First-principles data

Task: estimate the r2SCAN result for Si in dilute solid solution in WC-type NNb (remark: it replaces Nb).
Answer: volume difference relative to the pure host -1.3 Å³ per solute atom

Task: estimate the r2SCAN result for S in dilute solid solution in W (remark: it replaces W).
Answer: volume difference relative to the pure host -1.3 Å³ per solute atom and E_bind of the solute with its most strongly bound neighboring vacancy 1.22 eV